First-principles data

compound  case  functional  remark  mean bond length of O bound to 2 cations (at the polarization's negative face) [Å]  mean Bader charge of O bound to 2 cations (at the polarization's negative face) [e]  mean bond length of O bound to 3 cations (at the polarization's negative face) [Å]  mean Bader charge of O bound to 3 cations (at the polarization's negative face) [e]  mean bond length of O bound to 4 cations (at the polarization's negative face) [Å]  mean Bader charge of O bound to 4 cations (at the polarization's negative face) [e]
freestanding (111) membrane of 5 cation layers taken from the rhombohedral R3 polymorph of HfO2  indexed on a 5.1 × 5.1 × 5.1 Å cell, with 1 × (OH⁻ added on the positive face and H⁺ added on the negative face) per 44 Å² cell, faces named by its polarization as cut  r2SCAN+rVV10  not checked against measurements; the film left that phase as it relaxed, and what it became depends on the search  2.00  -1.28  2.13  -1.33  2.16  -1.33